gaseous MnOBr2, name: dibromooxomanganese by binary-encounter-Bethe (BEB) theory on G0W0 levels//ωB97X-D3(BJ) (remark: not checked against measurements) -> total electron ionization cross section at 100 eV 12.3 Å², total electron ionization cross section at 200 eV 9.95 Å², total electron ionization cross section at 500 eV 6.00 Å², total electron ionization cross section at 1000 eV 3.68 Å²
rhombohedral Bi2Te3 in R-3m, Ta on Bi's site by DD-RSH-CAM (remark: spin-orbit coupling matters here, and is left out; less sure for a partly filled d or f shell; a charge may not be stable; this method missed its lab check) -> transition level ε(+/2+) measured from the VBM 0.41 eV, transition level ε(+/2+) measured down from the CBM 0.28 eV, transition level ε(0/+) measured from the VBM 0.59 eV, transition level ε(0/+) measured down from the CBM 0.11 eV
one-electron, one-H⁺ reduction of the aqueous dianion [MoO3Cl2(H2O)]²⁻ giving [MoOCl2(OH)3]²⁻ by PBE0-D3(BJ)/SMD//B3LYP-D4 with 12 explicit outer waters (remark: the method's mean absolute error on like measurements is 0.19 V) -> standard potential E° vs. SHE 0.08 V
the gas-phase abstraction WBr5 + SiCl3 → WBr4 + SiBrCl3 by PW6B95-D3(BJ)//ωB97X-D3(BJ) (remark: the same calculation in ωB97M-V missed its lab check on transition metals' reaction enthalpies; strong spin-orbit coupling is left out) -> enthalpy change of the reaction at 298 K -189.3 kJ mol⁻¹
RhF6 + HCOOH → Rh(HCOO)F5 + HF (gas-phase protonolysis) by ωB97M-V//ωB97X-D3(BJ) (remark: this method missed its lab check on transition metals' reaction enthalpies; a species has a lower, rearranged form) -> enthalpy change of the reaction at 298 K -89.4 kJ mol⁻¹, reaction Gibbs free energy (T = 100 °C, p = 1 bar) -88.0 kJ mol⁻¹, reaction Gibbs free energy (T = 200 °C, p = 1 bar) -87.6 kJ mol⁻¹, reaction Gibbs free energy (T = 300 °C, p = 1 bar) -87.5 kJ mol⁻¹, reaction Gibbs free energy (T = 400 °C, p = 1 bar) -87.4 kJ mol⁻¹
third transition state in the aqueous cleavage of the Si-O bond of Si(C(CH3)3)(OH)2-OSiH3 (a cluster model of a low-k film or a silane's monolayer) by H3PO4, 3 further explicit waters, etchant at 1 mol/L, associative path; at this point: H transfer by B3LYP-D4/C-PCM -> d(Si–O) for the bond to the leaving group 1.947 Å, imaginary frequency magnitude 777 cm⁻¹
a-HfO2 on a-SiO2, Hf atom (bonded to 6 O at 1.92 to 2.58 Å; 2.2 Å from the defect's centre; 4.7 Å into the amorphous HfO2 from the other interface) at an O vacancy (charge +2; 5.5 Å into the amorphous HfO2 from the interface) in a stack by r2SCAN ΔSCF on HSE06 geometries (remark: atoms' shifts narrowly missed their lab check; one small model of the interface; the frozen core made Hf's shifts 21% too large in test molecules) -> E_B − ⟨E_B⟩ for Hf 4f (average taken inside the amorphous HfO2 without the defect) 0.22 eV
the reaction Al(N(CH3)2)2(iPr-amd)* → Al(N(CH3)2)2* + iPr-amd* on Al-terminated Ni2Al3(10-11), iPr-amd: N,N'-diisopropylacetamidinate by rev-vdW-DF2 (remark: this method missed its lab check) -> energy barrier for the surface reaction from the adsorbed initial state 1.27 eV, E_TS relative to the gas-phase reactant -1.25 eV
the gas-phase protolysis TiHCl3 + H2 → TiH2Cl2 + HCl by collision-limit rate theory on ωB97M-V//ωB97X-D3(BJ) (remark: this method missed its lab check on rates; no saddle was found, and the real rate may be far lower) -> base-10 logarithm of an upper limit to the limiting high-pressure rate constant k_∞ in cm³ molecule⁻¹ s⁻¹ at 100 °C -32.4, base-10 logarithm of an upper limit to the limiting high-pressure rate constant k_∞ in cm³ molecule⁻¹ s⁻¹ at 200 °C -27.2, base-10 logarithm of an upper limit to the limiting high-pressure rate constant k_∞ in cm³ molecule⁻¹ s⁻¹ at 300 °C -23.7, base-10 logarithm of an upper limit to the limiting high-pressure rate constant k_∞ in cm³ molecule⁻¹ s⁻¹ at 400 °C -21.3
adsorbed Al(N(CH3)2)3 on the aluminum-terminated (100) surface of NiAl by detailed balance with unit sticking on r2SCAN+rVV10//rev-vdW-DF2 (remark: the same calculation in rev-vdW-DF2 missed its lab check on binding energies) -> base-10 logarithm of the desorption rate constant in s⁻¹ at 200 °C -18.8, base-10 logarithm of the desorption rate constant in s⁻¹ at 300 °C -12.2, base-10 logarithm of the desorption rate constant in s⁻¹ at 400 °C -7.6
CH2CH2I adsorbed on Ir(111) precovered with 1.9 (Cp) per nm², 1.61 nm² cell by optB88-vdW//rev-vdW-DF2 (remark: the same calculation in rev-vdW-DF2 missed its lab check on clean surfaces; the layer has a lower arrangement that the search missed; the clean surface's cell may differ in width) -> ΔΔE_ads vs. clean surface (positive = weaker binding) 0.21 eV
one Ir adatom at the A step of Ni(111), the step with a square microfacet by transition-state theory on r2SCAN+rVV10 with RPBE's prefactor (remark: this method missed its lab check on barriers; the prefactor is assumed, and may be tenfold off; only a scale, as the barrier is under 3 kT) -> interlayer mass-transport rate per path, exchange mechanism, downward, at 25 °C 1.3e+12 s⁻¹, interlayer mass-transport rate per path, exchange mechanism, downward, at 100 °C 1.4e+12 s⁻¹, interlayer mass-transport rate per path, exchange mechanism, downward, at 250 °C 1.5e+12 s⁻¹, interlayer mass-transport rate per path, exchange mechanism, downward, at 400 °C 1.6e+12 s⁻¹
anatase (TiO2), zinc substituting for titanium (Zn_Ti), charge -1, spin 1/2, about C2v symmetry, nucleus: O with 3 Ti at 1.92 to 1.99 Å, 2.7 Å from the atom with the most spin, mean of 4 alike by HSE06 hybrid DFT (remark: this charge is never the stable one) -> atomic p spin population ρ_p (PAW sphere) 0.032 electrons
hydroxylated hexagonal La2O3(0001) with a surface OH concentration of 10.0 × 10¹⁴ cm⁻², O atom (bonded to H and C, and to La of the surface; accepting 2 H bonds from O, donating an H bond to O) of intact adsorbed iPrOH, surface coverage 0.83 nm⁻² by r2SCAN ΔSCF on r2SCAN+rVV10 geometries (remark: its lab check passed, but had no case like this; one of several forms of this termination; the surface is metastable, as it has a lower form; the substrate's O line converged slowly; a little less sure, as it converged slowly) -> oxygen 1s core-electron binding energy shift (ΔCEBE) from the same level in the substrate 3.74 eV, final-state component of the O 1s CLS (referenced to the substrate line) 1.58 eV
surface reaction CH3CH2I(ad) → CH2CH2I(ad) + H(ad) on ethylbenzene-modified Ru(0001) (1.3 molecules nm⁻²), 1.59 nm² cell, PhEt: ethylbenzene by rev-vdW-DF2 (remark: a reactant or product has no intact minimum; further bonds break past the saddle) -> d_TS(C-H), breaking bond 1.18 Å, magnitude of the imaginary frequency at the transition state in the rigid-slab approximation 57 cm⁻¹, net adsorbate charge at the transition state from Bader analysis -0.12 e, zero-point energy contribution to the forward activation barrier -0.10 eV
α-Ga2O3 (R-3c) containing 1.3×10²¹ cm⁻³ substitutional Ce on Ga sites (3.12% site fraction), periodically repeated neutral dopants, lattice constants fixed at the undoped r2SCAN values, no SOC by r2SCAN meta-GGA (remark: not checked against measurements; dopant states pin the Fermi level, so the carrier count is an estimate; the valence band edge is ill-defined) -> mean energy of the lowest minority-spin Ce f level in the conduction band (above the valence band edge) 6.03 eV, bottom of the lowest minority-spin Ce f level in the conduction band (above the valence band edge) 5.84 eV, top of the lowest minority-spin Ce f level in the conduction band (above the valence band edge) 6.14 eV, filling of the lowest minority-spin Ce f level in the conduction band 0.0 %, share on Ce of the lowest minority-spin Ce f level in the conduction band 91 %
InH(CH3)2 + H2 → InH2(CH3) + CH4 (gas-phase protonolysis) by PW6B95-D3(BJ)//ωB97X-D3(BJ) (remark: the same calculation in ωB97M-V missed its lab check on activation energies) -> ΔH‡ (298 K, singlet path, vs. separated reactants) 140.5 kJ mol⁻¹
O dangling bond (backed by one Al and one H) near the interface of amorphous Al2O3 on monolayer WSe2, 0.9 Å into the amorphous Al2O3 from interface 2, total charge 0, reaction: O-H + H′2 → O-H′ + HH′ by HSE06+D3(BJ) + transition-state theory with a kT/h prefactor (remark: one path at one site in one model; an end point may not be fully relaxed; more than one step, with one saddle converged; not checked against measurements) -> base-10 logarithm of the zero-point-corrected forward rate in s⁻¹ at 125 °C -7.0, base-10 logarithm of the zero-point-corrected forward rate in s⁻¹ at 400 °C 1.4, common logarithm of the zero-point-corrected back-reaction rate in s⁻¹ at 125 °C -7.0, common logarithm of the zero-point-corrected back-reaction rate in s⁻¹ at 400 °C 1.4
subsurface C_i at the Si-terminated MnP-type RhSi(011) surface, axis order b < a < c, 1.3 nm⁻² of C, most stable site (depth ≤ 2.15 Å) by rev-vdW-DF2 -> lowest of three vibrational eigenfrequencies with only the C atom free to move 531 cm⁻¹, intermediate frequency among the three frozen-host vibrational modes of the carbon atom 613 cm⁻¹, C vibrational frequency (highest of three modes, frozen lattice) 762 cm⁻¹
vacuum-separated Hf0.5Zr0.5O2 (-111) slab containing 6 cation layers and constructed from the monoclinic structure (space group P21/c), Hf and Zr in alternate planes, bare, 2 Sc on Hf sites and 1 O vacancy per 44 Å² cell, dopants in the second cation layer by r2SCAN+rVV10 (remark: not checked against measurements; includes a move of the O vacancy to the surface) -> solution energy of Sc taking up bixbyite Sc2O3 and giving off monoclinic HfO2 0.426 eV per Sc, dopant-induced shift in the vacuum-level step ΔE_vac (dopant side minus far side) -0.66 eV
4H-SiC (P63mc) with Mg on 1.56% of the Si sites (7.6×10²⁰ cm⁻³), periodic array of neutral dopants, site beside 4 C (quasi-cubic), at the undoped r2SCAN lattice, site symmetry 3m, no spin-orbit coupling by r2SCAN meta-GGA (remark: not checked against measurements; another form is close in energy, and other methods may prefer it) -> change in CBM energy due to doping, with the host atom cores as reference 0.037 eV, unfolded weight at the conduction band edge E_c 99 %, Mg share of the CB edge 0.2 %, energy of the minority-spin conduction band edge relative to the majority-spin edge 0.006 eV
bare Ti(0001) substrate, ordered monolayer of the thiol C4H10S (R-SH → RS* + ½ H2, R = butyl) by optB88-vdW on rev-vdW-DF2 geometries (remark: not checked against measurements; r2SCAN+rVV10's magnetism here may be an artefact; a small difference, which magnifies errors; at one density or more, without spin, though the layer may be magnetic) -> ΔE per added molecule (3.85 → 4.49 molecules/nm², ΔE < 0 favorable) -2.1 eV, ΔE per added molecule (4.49 → 5.39 molecules/nm², ΔE < 0 favorable) -3.7 eV
reaction Cu(P(CH3)3)(acac)* → Cu(CH3C(O)CHC(CH2)O)(P(CH3)3)* + H* on Al-terminated θ-CuAl2(001) precovered with 5.5 CH3 per nm², 1.83 nm² cell, acac: acetylacetonate by RPBE//rev-vdW-DF2 (remark: the surface itself rearranges; the layer rearranges into a higher form than its reference, and a lower one may exist; it may split as it lands; the reactant is unbound in this method, so this means little) -> energy barrier for the surface reaction from the adsorbed initial state 1.54 eV
heavily doped ZnSe (F-43m) with 1.56% substitution of Se by Cl ([Cl] = 3.4×10²⁰ cm⁻³), periodically repeated neutral dopants, lattice constants fixed at the undoped r2SCAN values, no SOC by LAK on r2SCAN geometries (remark: not checked against measurements) -> number of free electrons donated by each dopant atom 1